tetragonal Na2HgSnSe4 in I-4, Ga_Hg, 1 in 4
functional: r2SCAN+D3(BJ)
remark: doubtful: it includes the strain energy of another functional's geometry
substitution energy: -0.38 eV

delafossite LaCuO2, Cu-site vanadium, 1 in 8
functional: mBEEF
remark: doubtful: it includes the strain energy of another functional's geometry
substitution energy: 0.17 eV

rhombohedral Ag3SbSe3 in R-3, Bi_Sb, 1 in 4
functional: DFT (PBEsol)
substitution energy: -0.32 eV

InGaPSb in Cm, Pb substituting for In (next to 1 P and 3 Sb), 1 in 9
functional: DFT (PBEsol)
substitution energy: 1.14 eV

zincblende GaP in F-43m, Ru_Ga, 1 in 27
functional: DFT (r2SCAN)
remark: doubtful
substitution energy: 1.62 eV

tetragonal CrN in I4/m, W_Cr, 1 in 12
functional: optB88-vdW
remark: doubtful: it includes the strain energy of another functional's geometry
substitution energy: 0.67 eV

trigonal SrAgCu2Sb2 in P-3m1, Hf_Sr, 1 in 4
functional: vdW-DF-cx
remark: doubtful: it includes the strain energy of another functional's geometry
substitution energy: 1.72 eV

monoclinic Y2AuZn5 in P21/m, Sn_Zn (6-fold site), 1 in 20
functional: hybrid DFT (HSE06)
substitution energy: -0.30 eV

monoclinic ZnGa4GeN6 in Cm, Si_Ga (site 1 of 2), 1 in 12
functional: DFT (r2SCAN)
substitution energy: 0.66 eV

monoclinic La6GeTe3S2 in C2/m, Se_Te (site 2 of 2), 1 in 9
functional: DFT (PBEsol)
substitution energy: -0.67 eV

Sn2S3Se, I substituting for Se in a sheet, 1 in 6
functional: DFT (PBEsol)
remark: doubtful
substitution energy: -0.07 eV

hexagonal SrRh6As4 in P-6m2, Sn_As (9-fold site), 1 in 12
functional: hybrid DFT (HSE06)
substitution energy: 0.52 eV

orthorhombic Ag3BiSe4 in Pmn21, Cl_Se (site 1 of 3), 1 in 16
functional: hybrid DFT (HSE06)
remark: doubtful: it includes the strain energy of another functional's geometry
substitution energy: -1.09 eV

hexagonal TiB2, Re_Ti, 1 in 8
functional: MS0
remark: doubtful: it includes the strain energy of another functional's geometry
substitution energy: 3.47 eV

tetragonal Ti3MoRuCo in P4mm, Nb_Mo, 1 in 4
functional: MS1
remark: doubtful: it includes the strain energy of another functional's geometry
substitution energy: 0.48 eV

1T-TaS2 in P-3m1, Ti substituting for Ta, 1 in 9
functional: r2SCAN+D3(BJ)
substitution energy: -1.11 eV

cubic Mn2CoAl in F-43m, Ru_Co, 1 in 8
functional: TM
remark: doubtful: it includes the strain energy of another functional's geometry
substitution energy: -0.15 eV

trigonal PbHgSSe in P3m1, Ag_Pb, 1 in 9
functional: DFT (r2SCAN)
substitution energy: 1.64 eV

monoclinic Ga6AlP2As5 in Cm, Zn_Ga (site 6 of 6), 1 in 12
functional: PET-OMAD-S (machine-learned potential)
substitution energy: 0.62 eV

tetragonal Ti2NbAl5 in I4/mmm, Ga_Al (next to 8 Al and 4 Nb), 1 in 25
functional: hybrid DFT (HSE06)
remark: doubtful: it includes the strain energy of another functional's geometry
substitution energy: 0.12 eV

NaO3Cl in P213, Li substituting for Na, 1 in 8
functional: AM05
remark: doubtful: it includes the strain energy of another functional's geometry
substitution energy: 0.10 eV

tetragonal HfTi2NbN4 in P4mm, C_N (next to 1 Hf, 4 Nb and 1 Ti), 1 in 16
functional: r2SCAN+SOC
remark: doubtful: it includes the strain energy of another functional's geometry
substitution energy: 0.89 eV

rock-salt ScSe in Fm-3m, Na substituting for Sc, 1 in 16
functional: DFT (PBEsol)
substitution energy: 0.29 eV

MnIn2S2Se2 in Cm, Cu substituting for Mn, 1 in 4
functional: DFT (PBEsol)
substitution energy: 0.84 eV

tetragonal Nb2PtPd9 in P4/mmm, Au_Pd (site 3 of 4), 1 in 18
functional: DFT (r2SCAN)
substitution energy: 0.74 eV

orthorhombic NbVO5 in Pnma, P_O (site 4 of 4), 1 in 20
functional: DFT (PBEsol)
substitution energy: 5.58 eV

reidite (ZrSiO4) in I41/a, La_Zr, 1 in 4
functional: MACE-MPA-0 (machine-learned potential)
substitution energy: 2.17 eV

tetragonal In3GaAs4 in P-4m2, Ge_In (site 3 of 3), 1 in 12
functional: hybrid DFT (HSE06)
remark: doubtful
substitution energy: 1.38 eV

monoclinic Mg3Zn5S5Se3 in Pm, P_Se (site 3 of 3), 1 in 6
functional: hybrid DFT (HSE06)
remark: doubtful: it includes the strain energy of another functional's geometry
substitution energy: 2.75 eV

Cd3Hg2Se2Te3 in Cm, Bi substituting for Te (next to 4 Cd), 1 in 9
functional: DFT (PBEsol)
substitution energy: 1.76 eV

tetragonal In2GaAlTe4 in I-42m, Pb_In, 1 in 8
functional: SevenNet-l3i5 (machine-learned potential)
remark: doubtful: the cell's symmetry or starting geometry may have kept it from a lower structure
substitution energy: 0.07 eV

sulphotsumoite (Bi3Te2S), Br_Te (6-fold site), 1 in 12
functional: r2SCAN+D3(BJ)-ATM
substitution energy: -0.35 eV